Relaxed structures from a DFT study of As on Se's site at the Se core of the 30° Shockley partial in ZnSe (F-43m)

They can include metastable forms and reference structures, such as a clean host or a free molecule. Learned potentials proposed many of the starting structures, and made any amorphous part.

The defect in the dipole's cell (AsSe287Zn288, charge +3), relaxed in r2SCAN with forces of up to 0.11 eV/Å left:
576
Lattice="21.4935 -19.6491 0.9503 20.2659 19.6491 -1.1305 0 0 16.0278" pbc="T T T"
Zn 13.335 10.187 -0.453
Zn 27.234 10.249 -0.509
Se 27.238 12.689 -0.462
Se 22.652 6.133 -0.352
Zn 17.981 6.912 -0.354
Zn 24.948 6.972 -0.41
Se 17.981 9.37 -0.383
Se 24.932 9.416 -0.423
Zn 20.295 10.2 -0.375
Se 13.366 12.658 -0.442
Zn 15.697 13.46 -0.365
Zn 22.632 13.493 -0.376
Zn 22.718 3.688 -0.273
Se 20.321 12.657 -0.349
Se 22.684 15.949 -0.303
Zn 18.088 16.757 -0.265
Se 25.242 -0.417 -0.076
Zn 20.642 0.412 -0.094
Zn 27.491 0.467 -0.1
Zn 18.481 -2.886 0.103
Zn 25.432 -2.874 0.115
Zn 13.654 0.365 0.117
Se 16.194 -3.731 0.189
Se 30.212 -3.616 0.225
Zn 16.24 -6.177 0.26
Zn 30.193 -6.115 0.311
Se 13.952 -7.043 0.377
Zn 11.633 -2.948 0.539
Zn 9.291 -6.174 0.57
Zn 32.567 -2.912 0.574
Se 9.297 -3.737 0.661
Se 37.249 -3.724 0.664
Zn 4.725 -2.852 0.775
Se 39.713 -0.431 0.809
Se 4.824 -0.393 0.889
Se 32.779 -0.419 0.865
Zn 37.426 0.408 0.863
Zn 9.395 0.473 0.881
Zn 2.537 0.442 0.954
As 11.558 -0.593 1.11
Se 37.587 2.855 1.065
Se 9.751 2.888 1.222
Zn 5.074 3.722 1.151
Zn 33.082 3.783 1.209
Se 33.062 6.199 1.282
Zn 7.484 6.968 1.311
Zn 30.747 0.666 1.404
Se 30.751 3.032 1.455
Zn 12.147 3.586 1.507
Se 12.153 6.064 1.496
Zn 28.403 7.017 1.466
Se 28.398 9.445 1.482
Se 26.119 6.159 1.59
Zn 14.478 6.892 1.592
Se 14.494 9.36 1.558
Se 21.463 9.396 1.627
Zn 16.815 10.181 1.617
Zn 23.77 10.227 1.588
Se 16.849 12.644 1.639
Se 23.782 12.676 1.619
Zn 26.087 13.507 1.553
Se 16.939 2.838 1.696
Se 23.888 2.86 1.74
Zn 19.246 3.673 1.733
Zn 26.155 3.723 1.662
Se 19.173 6.12 1.656
Zn 21.481 6.946 1.651
Zn 19.168 13.472 1.659
Se 19.227 15.931 1.732
Zn 21.544 16.778 1.712
Se 21.787 -0.418 1.934
Se 28.706 -0.403 1.93
Zn 17.256 0.412 1.923
Zn 24.071 0.419 1.913
Se 15.011 -0.495 2.016
Se 24.236 -16.758 2.091
Zn 19.638 -15.948 2.132
Se 19.644 -3.691 2.117
Se 26.64 -3.66 2.14
Zn 21.945 -2.87 2.087
Se 19.7 -13.498 2.214
Se 26.644 -13.474 2.185
Zn 22.017 -12.667 2.179
Se 22.041 -10.212 2.211
Zn 24.358 -9.395 2.21
Se 24.355 -6.933 2.187
Zn 19.703 -6.145 2.196
Zn 26.674 -6.132 2.222
Zn 15.058 -2.947 2.21
Zn 28.967 -2.888 2.185
Zn 15.126 -12.676 2.308
Se 29.011 -10.214 2.274
Zn 17.42 -9.416 2.269
Se 17.399 -6.969 2.266
Se 31.361 -6.941 2.334
Se 15.113 -10.245 2.36
Zn 31.341 -9.424 2.376
Zn 12.797 -6.332 2.409
Se 12.832 -3.923 2.413
Zn 10.452 -9.428 2.501
Zn 33.7 -6.177 2.507
Se 10.447 -6.995 2.554
Se 33.748 -3.699 2.58
Zn 8.155 -2.873 2.668
Zn 36.102 -2.907 2.672
Se 5.849 -3.694 2.762
Se 8.157 -0.413 2.804
Zn 40.865 0.417 2.827
Se 36.251 -0.44 2.854
Zn 5.912 0.472 2.92
Zn 34.003 0.457 2.89
Se 1.4 -0.411 2.956
Zn 36.479 3.703 3.084
Se 6.23 2.901 3.155
Se 34.153 2.883 3.193
Zn 8.597 3.681 3.237
Se 8.644 6.138 3.323
Zn 31.905 7.006 3.305
Se 11.007 9.384 3.443
Zn 29.551 3.821 3.476
Se 29.582 6.231 3.457
Zn 10.988 6.906 3.481
Zn 27.237 10.255 3.498
Se 27.246 12.695 3.539
Se 11.603 -0.622 3.618
Se 13.424 2.791 3.556
Se 15.677 6.101 3.606
Zn 24.95 6.976 3.599
Se 17.986 9.38 3.624
Se 24.936 9.419 3.583
Zn 13.334 10.185 3.554
Zn 20.3 10.205 3.633
Se 13.366 12.656 3.565
Zn 15.697 13.459 3.643
Zn 22.632 13.494 3.631
Se 27.327 2.892 3.671
Zn 15.735 3.648 3.676
Zn 22.719 3.691 3.736
Se 22.656 6.136 3.656
Zn 17.993 6.924 3.653
Se 20.322 12.661 3.658
Se 22.681 15.948 3.705
Zn 18.089 16.755 3.746
Se 20.428 2.855 3.752
Se 25.242 -0.415 3.938
Zn 20.633 0.414 3.931
Zn 27.491 0.468 3.911
Se 18.349 -0.425 3.963
Zn 13.818 0.385 3.954
Se 20.768 -16.78 4.129
Zn 23.087 -15.934 4.1
Se 23.121 -3.676 4.107
Zn 18.487 -2.875 4.12
Zn 25.432 -2.872 4.125
Se 23.166 -13.482 4.179
Zn 18.562 -12.674 4.229
Zn 25.488 -12.658 4.191
Se 25.525 -10.199 4.217
Zn 20.882 -9.402 4.219
Se 20.865 -6.947 4.204
Se 27.865 -6.919 4.238
Zn 23.177 -6.135 4.186
Se 16.203 -3.721 4.226
Se 30.212 -3.616 4.233
Se 16.248 -13.506 4.304
Se 18.569 -10.225 4.271
Zn 27.85 -9.392 4.269
Zn 16.238 -6.169 4.278
Zn 30.193 -6.115 4.318
Zn 11.641 -3.018 4.334
Zn 13.958 -9.464 4.387
Se 13.953 -7.037 4.422
Se 11.624 -10.216 4.489
Zn 9.295 -6.154 4.569
Se 9.307 -3.71 4.635
Zn 32.567 -2.912 4.581
Se 37.249 -3.725 4.672
Zn 9.465 0.392 4.733
Zn 4.723 -2.857 4.781
Se 39.714 -0.432 4.825
Se 4.814 -0.401 4.916
Se 32.778 -0.418 4.873
Zn 37.427 0.406 4.874
Zn 2.531 0.442 4.978
Se 37.588 2.853 5.076
Se 9.826 2.796 5.209
Zn 5.073 3.72 5.16
Zn 33.082 3.788 5.218
Se 33.063 6.205 5.293
Zn 7.485 6.966 5.319
Zn 30.748 0.67 5.414
Se 30.752 3.035 5.464
Zn 12.196 3.572 5.514
Se 12.162 6.055 5.496
Zn 28.406 7.028 5.473
Se 28.405 9.457 5.488
Se 26.124 6.164 5.598
Zn 14.483 6.895 5.596
Se 14.496 9.363 5.565
Se 21.468 9.399 5.633
Zn 16.818 10.184 5.624
Zn 23.774 10.232 5.593
Se 16.851 12.647 5.647
Se 23.79 12.682 5.623
Zn 26.097 13.516 5.554
Se 16.938 2.848 5.705
Se 23.888 2.863 5.749
Zn 19.243 3.673 5.741
Zn 26.155 3.727 5.67
Se 19.177 6.123 5.663
Zn 21.483 6.949 5.658
Zn 19.171 13.473 5.667
Se 19.233 15.932 5.742
Zn 21.552 16.776 5.724
Se 28.707 -0.402 5.939
Zn 17.15 0.407 5.935
Zn 24.064 0.422 5.926
Se 14.871 -0.434 6.004
Se 21.78 -0.415 5.954
Se 24.235 -16.759 6.098
Zn 19.638 -15.948 6.143
Se 19.637 -3.683 6.138
Se 26.641 -3.659 6.149
Zn 21.939 -2.866 6.102
Se 19.701 -13.499 6.224
Se 26.644 -13.476 6.194
Zn 22.017 -12.667 6.189
Se 22.042 -10.212 6.221
Zn 24.359 -9.394 6.219
Se 24.357 -6.933 6.195
Zn 19.699 -6.137 6.208
Zn 26.675 -6.131 6.23
Zn 15.001 -2.884 6.197
Zn 28.967 -2.886 6.193
Zn 15.124 -12.664 6.325
Se 29.012 -10.216 6.28
Zn 17.419 -9.404 6.283
Se 17.393 -6.957 6.287
Se 31.362 -6.942 6.34
Se 15.111 -10.232 6.388
Zn 31.341 -9.425 6.381
Zn 12.771 -6.177 6.398
Se 12.734 -3.747 6.379
Zn 10.457 -9.399 6.504
Zn 33.701 -6.178 6.514
Se 10.451 -6.964 6.555
Se 33.749 -3.699 6.587
Zn 36.103 -2.908 6.68
Zn 8.184 -2.84 6.664
Se 5.874 -3.684 6.759
Se 8.287 -0.395 6.76
Zn 40.872 0.416 6.842
Se 36.25 -0.441 6.863
Zn 6.012 0.446 6.898
Zn 34.003 0.458 6.898
Se 1.408 -0.413 6.98
Se 6.256 2.888 7.146
Zn 36.48 3.705 7.093
Se 34.154 2.885 7.2
Zn 8.627 3.642 7.206
Se 8.656 6.113 7.311
Zn 31.907 7.025 7.312
Se 11.009 9.383 7.446
Zn 29.552 3.829 7.483
Se 29.585 6.24 7.464
Zn 10.992 6.905 7.477
Zn 27.236 10.256 7.504
Se 27.24 12.695 7.546
Se 13.422 2.823 7.58
Se 15.68 6.111 7.614
Zn 24.949 6.976 7.605
Se 17.991 9.385 7.631
Se 24.936 9.419 7.591
Zn 13.335 10.186 7.56
Zn 20.305 10.21 7.639
Se 13.367 12.657 7.572
Zn 22.643 13.499 7.637
Se 27.328 2.896 7.678
Zn 15.735 3.658 7.684
Zn 22.712 3.689 7.743
Se 22.654 6.135 7.664
Zn 17.997 6.929 7.658
Se 20.331 12.666 7.665
Zn 15.698 13.46 7.651
Se 22.705 15.954 7.712
Se 11.5 -0.553 7.814
Se 20.42 2.855 7.761
Zn 18.092 16.755 7.755
Se 25.241 -0.414 7.946
Zn 20.588 0.411 7.937
Zn 27.49 0.471 7.918
Se 18.294 -0.415 7.967
Zn 13.67 0.403 7.997
Se 20.773 -16.782 8.137
Zn 23.092 -15.938 8.11
Se 23.121 -3.675 8.116
Zn 18.447 -2.864 8.127
Zn 25.431 -2.87 8.133
Se 23.169 -13.485 8.187
Zn 18.563 -12.671 8.237
Zn 25.49 -12.66 8.199
Se 25.527 -10.2 8.224
Zn 20.883 -9.4 8.227
Se 20.866 -6.946 8.212
Se 27.867 -6.918 8.244
Zn 23.178 -6.134 8.193
Se 16.148 -3.681 8.222
Se 30.213 -3.616 8.239
Se 16.25 -13.504 8.313
Se 18.571 -10.222 8.279
Zn 27.851 -9.391 8.273
Zn 16.215 -6.131 8.284
Zn 30.195 -6.116 8.324
Zn 13.94 -9.391 8.388
Se 13.91 -6.95 8.417
Zn 11.573 -2.861 8.406
Se 11.622 -10.193 8.495
Zn 9.287 -6.155 8.573
Se 9.286 -3.718 8.646
Zn 32.567 -2.912 8.587
Se 37.252 -3.724 8.68
Zn 4.753 -2.85 8.782
Se 39.715 -0.434 8.834
Zn 9.576 0.415 8.84
Se 4.887 -0.393 8.91
Se 32.777 -0.418 8.878
Zn 37.428 0.405 8.881
Zn 2.584 0.437 8.982
Se 37.591 2.852 9.081
Se 9.805 2.848 9.235
Zn 5.095 3.711 9.153
Zn 33.083 3.794 9.223
Se 33.063 6.212 9.296
Zn 7.493 6.961 9.303
Zn 30.748 0.673 9.417
Se 30.753 3.039 9.469
Zn 12.168 3.605 9.516
Se 12.161 6.08 9.506
Zn 28.406 7.032 9.481
Se 28.404 9.462 9.497
Se 26.123 6.164 9.606
Zn 14.486 6.902 9.604
Se 14.499 9.369 9.573
Se 21.468 9.399 9.641
Zn 16.821 10.187 9.631
Zn 23.775 10.233 9.6
Se 23.794 12.685 9.633
Zn 26.102 13.521 9.564
Se 16.924 2.847 9.718
Zn 19.233 3.67 9.749
Zn 26.152 3.727 9.676
Se 19.173 6.12 9.671
Zn 21.48 6.948 9.664
Se 16.856 12.65 9.654
Zn 19.176 13.475 9.673
Se 19.243 15.934 9.748
Zn 21.564 16.778 9.728
Se 23.884 2.862 9.756
Se 28.71 -0.401 9.944
Zn 24.053 0.42 9.929
Se 14.807 -0.42 10.045
Se 21.767 -0.417 9.95
Zn 17.106 0.406 9.954
Se 24.254 -16.762 10.101
Zn 19.641 -15.95 10.15
Se 19.622 -3.681 10.134
Zn 21.927 -2.868 10.104
Se 19.705 -13.501 10.228
Se 26.652 -13.483 10.195
Zn 22.02 -12.668 10.195
Se 22.046 -10.214 10.225
Zn 24.362 -9.395 10.225
Se 24.36 -6.935 10.2
Zn 19.691 -6.134 10.21
Zn 26.677 -6.131 10.235
Se 26.644 -3.66 10.154
Zn 14.972 -2.866 10.222
Zn 28.97 -2.886 10.199
Zn 15.12 -12.646 10.322
Se 29.014 -10.219 10.279
Zn 17.415 -9.392 10.283
Se 17.382 -6.944 10.281
Se 31.363 -6.943 10.347
Se 15.103 -10.209 10.373
Zn 31.343 -9.427 10.385
Zn 12.743 -6.119 10.427
Se 12.679 -3.674 10.437
Zn 10.456 -9.389 10.513
Zn 33.701 -6.178 10.521
Se 10.441 -6.953 10.567
Se 33.748 -3.699 10.593
Zn 8.206 -2.857 10.682
Zn 36.102 -2.907 10.686
Se 5.887 -3.676 10.776
Se 8.365 -0.401 10.811
Zn 40.886 0.415 10.843
Se 36.247 -0.441 10.868
Zn 6.066 0.444 10.916
Zn 34.001 0.459 10.902
Se 1.427 -0.412 10.972
Zn 36.48 3.705 11.093
Se 6.258 2.891 11.156
Se 34.154 2.885 11.203
Zn 8.607 3.695 11.213
Se 8.649 6.151 11.32
Zn 31.907 7.022 11.317
Zn 29.552 3.828 11.488
Se 29.585 6.238 11.47
Zn 10.992 6.915 11.492
Se 11.009 9.391 11.457
Zn 27.235 10.257 11.513
Se 13.383 2.811 11.581
Se 15.67 6.099 11.623
Zn 24.947 6.974 11.612
Se 17.987 9.378 11.638
Se 24.934 9.419 11.598
Zn 13.337 10.188 11.568
Zn 20.302 10.207 11.645
Se 13.368 12.659 11.58
Se 27.241 12.698 11.559
Zn 22.642 13.499 11.645
Se 27.328 2.895 11.683
Zn 15.706 3.642 11.69
Se 22.651 6.132 11.671
Zn 17.988 6.921 11.665
Se 20.33 12.663 11.673
Zn 15.699 13.461 11.657
Se 22.708 15.955 11.721
Se 20.414 2.851 11.768
Zn 22.71 3.686 11.75
Zn 18.092 16.756 11.756
Se 25.243 -0.416 11.944
Zn 20.588 0.407 11.935
Zn 27.491 0.47 11.921
Se 18.287 -0.421 11.968
Zn 13.594 0.389 12.012
Se 20.78 -16.782 12.141
Zn 23.102 -15.941 12.11
Se 23.122 -3.678 12.113
Zn 18.441 -2.871 12.127
Zn 25.432 -2.873 12.136
Se 23.174 -13.487 12.191
Zn 18.564 -12.673 12.238
Zn 25.496 -12.663 12.199
Se 25.529 -10.203 12.229
Zn 20.884 -9.402 12.229
Se 20.867 -6.949 12.208
Se 27.867 -6.92 12.249
Zn 23.178 -6.136 12.196
Se 16.138 -3.681 12.23
Se 30.213 -3.616 12.245
Se 16.249 -13.503 12.305
Se 18.572 -10.224 12.273
Zn 27.853 -9.393 12.275
Zn 16.213 -6.132 12.287
Zn 30.195 -6.116 12.33
Zn 13.94 -9.395 12.384
Se 13.909 -6.954 12.411
Se 11.623 -10.197 12.499
Zn 11.592 -2.875 12.51
Zn 9.289 -6.153 12.593
Zn 32.567 -2.912 12.594
Se 9.293 -3.713 12.682
Se 37.252 -3.724 12.685
Zn 4.755 -2.847 12.798
Se 39.714 -0.432 12.83
Se 4.895 -0.39 12.913
Se 32.778 -0.418 12.884
Zn 37.428 0.408 12.883
Zn 9.467 0.459 12.863
Se 11.633 -0.54 13.005
Zn 2.589 0.435 12.98
Se 37.59 2.855 13.084
Se 9.762 2.877 13.239
Zn 5.088 3.713 13.161
Zn 33.082 3.787 13.228
Se 33.062 6.204 13.3
Zn 7.485 6.976 13.317
Zn 30.746 0.669 13.423
Se 30.751 3.034 13.474
Zn 12.143 3.584 13.527
Se 12.153 6.066 13.518
Zn 28.405 7.025 13.487
Se 28.402 9.454 13.503
Se 26.121 6.161 13.611
Zn 14.477 6.893 13.612
Se 14.495 9.361 13.581
Se 21.464 9.395 13.648
Zn 16.816 10.182 13.638
Zn 23.771 10.23 13.608
Se 23.791 12.683 13.641
Zn 26.098 13.52 13.576
Se 16.914 2.833 13.723
Zn 26.154 3.725 13.681
Se 19.166 6.113 13.678
Zn 21.476 6.943 13.672
Se 16.851 12.645 13.66
Zn 19.171 13.473 13.679
Zn 21.551 16.778 13.73
Se 23.886 2.86 13.76
Zn 19.229 3.663 13.757
Se 19.233 15.932 13.752
Se 21.783 -0.421 13.941
Se 28.707 -0.403 13.949
Zn 24.067 0.418 13.928
Zn 17.141 0.395 13.971
Se 24.251 -16.763 14.109
Se 19.634 -3.69 14.125
Zn 21.937 -2.873 14.103
Se 14.843 -0.427 14.121
Zn 19.642 -15.949 14.152
Se 19.704 -13.5 14.232
Se 26.649 -13.48 14.203
Zn 22.02 -12.668 14.198
Se 22.044 -10.214 14.23
Zn 24.361 -9.396 14.229
Se 24.358 -6.935 14.206
Zn 19.699 -6.143 14.21
Zn 26.677 -6.134 14.241
Se 26.642 -3.662 14.159
Zn 28.968 -2.888 14.205
Zn 15.124 -12.666 14.319
Se 29.011 -10.208 14.29
Zn 17.42 -9.409 14.282
Se 17.393 -6.964 14.27
Zn 14.992 -2.869 14.254
Se 15.11 -10.234 14.359
Zn 31.342 -9.421 14.395
Se 31.362 -6.939 14.355
Zn 10.457 -9.408 14.521
Zn 12.767 -6.189 14.455
Zn 33.701 -6.176 14.528
Se 12.727 -3.764 14.507
Se 10.446 -6.973 14.577
Se 33.749 -3.697 14.6
Zn 36.103 -2.906 14.691
Zn 8.199 -2.844 14.713
Se 5.883 -3.677 14.793
Zn 40.873 0.418 14.841
Se 8.305 -0.387 14.863
Se 36.25 -0.44 14.873
Zn 6.013 0.455 14.95
Zn 34.002 0.457 14.909
Se 1.41 -0.411 14.964
Zn 36.48 3.703 15.1
Se 6.237 2.898 15.172
Se 34.153 2.883 15.21
Zn 8.583 3.708 15.233
Se 8.642 6.161 15.332
Zn 31.905 7.005 15.324
Zn 29.551 3.82 15.495
Se 29.581 6.229 15.476
Zn 10.988 6.915 15.499
Se 11.007 9.39 15.464
Se 13.37 2.77 15.594
Se 15.661 6.081 15.63
Se 27.326 2.891 15.69
Zn 15.702 3.622 15.701
Se 20.424 2.852 15.771
Se 18.355 -0.435 15.955
Se 20.774 -16.78 16.148
Zn 23.095 -15.937 16.117
Se 23.122 -3.678 16.12
Se 23.169 -13.484 16.198
Zn 18.563 -12.675 16.245
Zn 25.492 -12.66 16.207
Se 25.526 -10.2 16.237
Zn 20.882 -9.404 16.236
Se 20.866 -6.949 16.216
Zn 23.178 -6.137 16.203
Se 16.248 -13.506 16.313
Se 18.569 -10.226 16.282
Zn 27.851 -9.392 16.288
Se 27.866 -6.919 16.259
Zn 13.957 -9.47 16.384
Se 11.623 -10.217 16.506
